Calculated properties

1. Sc-substituted Pbca Hf0.5Zr0.5O2 (antipolar orthorhombic), Sc/(all cations) = 6.25%, compensating O vacancy site fraction = 1.56%, clamped to the polar phase's (111) plane at +3% biaxial strain, in its own lowest orientation, one quasi-random Hf15Zr15Sc2O63 cell: r²SCAN+rVV10 effective number of nearest neighbors of O 3.4, mean O bond length 2.155 Å
2. [Ni(C2H4N4)(H2O)5]²⁺ in aqueous solution, octahedral, triplet, ligand bound by 1 ring N, protonated at ring N; ligand, in any protonation state: 3-amino-1,2,4-triazole: B3LYP-D4/C-PCM with no outer waters highest normal-mode frequency (harmonic) 3825 cm⁻¹